DFT results

compound  case  functional  remark  result
nitrogen vacancy (V_N) in the vicinity of the Si4O5N2/Si(001) interface  0.6 Å into the Si from interface 1, at a site bonded to 3 Si  HISS  one site in one model; the carrier is trapped on other atoms nearby; the same calculation in HSE06 missed its lab check  effective Hubbard correlation energy U of the defect at charge 0 0.50 eV
the gas-phase reaction BH2(OH) → BH + H2O  -  transition-state theory on r2SCAN-D4//PBE0-D3(BJ)  not checked against measurements; the saddle lies below the separated products; the program warned about an electronic state  log10 of the HPL rate constant k∞ in s⁻¹ at 200 °C -39.2; log10 of the HPL rate constant k∞ in s⁻¹ at 300 °C -29.4; log10 of the HPL rate constant k∞ in s⁻¹ at 400 °C -22.5
a 5-layer stack of InSe in AbbA BccB CaaC AbbA BccB stacking  sites lettered from the bottom, anions in capitals  r2SCAN+rVV10  -  in-plane lattice constant held at the single-layer value 4.005 Å
Zn and Si co-doped wurtzite AlN (12.5% and 12.5% of cation sites, respectively)  stress-free, one quasi-random Al36Zn6Si6N48 cell  GGA-PBEsol  -  low-frequency dielectric constant for E ⊥ c, clamped cell 8.94; static dielectric constant along c at fixed strain 10.36